Simulation summary

We ran LDA (VWN) on tetragonal CrNi₄ (space group #87) and found that its D(E) averaged from about 0.4 eV below to about 0.4 eV above EF is 1.347 states/eV per atom.
When cubic Cu₂InTa (space group #225) ((110) in-plane biaxial strain of +3%) is calculated with WC, the D(E) averaged from about 0.2 eV below to about 0.2 eV above EF is 0.516 states/eV per atom and the ⟨vF⟩ is 3.264 10⁵ m/s.
When Mg2ZrSO3 (space group Cm) is calculated with MACE-MPA-0 (machine-learned potential), the incompressibility is 80 GPa.
We ran PBEsol on tetragonal AuGaSe₂ (space group #122) and found that its highest zone-center phonon frequency of the computed cell is 232.7 1/cm.
We ran r2SCAN on monoclinic Hg₂Na₂SeTe (space group #12) and found that its mean atomic volume is 31.1 Å3/atom.
When BaLaH5 (space group C2/c) is calculated with PET-MAD-S 1.6 (machine-learned potential), the mean atomic volume is 15.9 Å3/atom.
When BaSrCa2O2Te2 (space group P3m1) (+1.2% biaxial strain in the (0001) plane) is calculated with r2SCAN, the unit-cell edge length a is 4.492 Å, the cell length c is 13.72 Å, the crystal density is 4.101 g/cm³, the ⟨dNN⟩ is 2.487 Å, the distance from tellurium to the closest atom in its first coordination shell is 3.001 Å and the largest Te–ligand distance in the first coordination shell is 3.002 Å.
We ran HSE06 on Ga4AlN4Sb (space group Imm2) and found that its mean atomic volume is 13.5 Å3/atom.
When rhombohedral AlBHfPbSe₆ (space group #146) is calculated with MACE-MPA-0+D3(BJ) (machine-learned potential), the mean atomic volume is 24.4 Å3/atom.
We ran PBE0-1/3 on PbSnSSe (space group R3m) (+1.6% biaxial strain in the (0001) plane) and found that its mean atomic volume is 27.6 Å3/atom.
We ran r2SCAN on monoclinic Br₂CdClK (space group #11) (remark: without LO-TO splitting) and found that its highest phonon wavenumber at q = 0 (without LO–TO splitting) is 254 1/cm.
When tetragonal N₄Ta₃Ti₃ (space group #99) is calculated with HSE06, the theoretical Eg is 0.00 eV.
When rhombohedral AlNTi₂ (space group #166) is calculated with HSEsol, the D(E) averaged from about 0.2 eV below to about 0.2 eV above EF is 0.317 states/eV per atom and the ⟨vF⟩ is 4.194 10⁵ m/s.
When rhombohedral AlMnRu₂ (space group #166) is calculated with AM05, the total magnetic moment per atom is 0.00 μ_B/atom.
We ran LDA on CuAl (space group P4/mmm) (remark: without LO-TO splitting) and found that its highest phonon wavenumber at q = 0 (without LO–TO splitting) is 266 1/cm.
When Au2NiIn (space group I-4m2) (on the lattice of Au2AgIn) is calculated with PBEsol, the total magnetic moment per atom is 0.00 μ_B/atom.